DFT results

Calculations on an In atom (bonded to 4 O and 1 H; to 5 O without the defect; 1.98 Å from the defect) at interstitial H (charge -1; as H on metal; nearest metals In at 1.9 Å, In at 2.0 Å, Ga at 3.2 Å, Ga at 3.3 Å and In at 3.3 Å) in amorphous oxide with a metal composition of In:Ga:Zn = 2:1:1 with LAK on r2SCAN geometries (remark: such values missed their lab check, which had only other elements; a learned potential made the glass; usually not the lowest form at this charge; the sign means little, as η is near 1) yield a C_Q(¹¹⁵In) of 327 MHz.

Calculations on an In atom (bonded to 7 O; 2.36 Å from the defect) at interstitial H (charge -1; as a hydroxyl; nearest metals In at 2.4 Å, In at 2.5 Å, In at 2.9 Å, Ga at 2.9 Å and Ga at 3.3 Å) in amorphous In-Ga-Zn oxide (In:Ga:Zn = 3:1:1) with LAK on r2SCAN geometries (remark: such values missed their lab check, which had only other elements; a learned potential made the glass; metals trap two of the electrons, and in HSE06 such forms are almost never as stable as charge +1; the sign means little, as η is near 1) yield a C_Q(¹¹⁵In) of -263 MHz.

With LAK on r2SCAN geometries, we obtain for an In atom (with a share of the trapped electrons; neighbours O at 2.15, 2.15, 2.15 and 2.47 Å; nearest metal In at 2.75 Å; 2.03 Å from the defect) at an O vacancy (charge 0; the missing O was bonded to 2 In and 1 Ga; nearest metals In at 1.5 Å, In at 2.0 Å, Ga at 2.9 Å, Ga at 3.2 Å and In at 3.2 Å) in low-density non-crystalline InGaZnO4 (mass density 5.53 g/cm³) (remark: such values missed their lab check, which had only other elements; a learned potential made the glass) a C_Q(¹¹⁵In) of -295 MHz and a quadrupolar asymmetry parameter η_Q of 0.60.

With r2SCAN with semicore states, we obtain for an In atom (bonded to 6 O at 2.06 to 2.60 Å) in amorphous In-Zn oxide (In:Zn = 1:2) (defect-free, quenched sample 1) (remark: such values missed their lab check, which had only other elements; a learned potential made the glass) a C_Q(¹¹⁵In) of -328 MHz.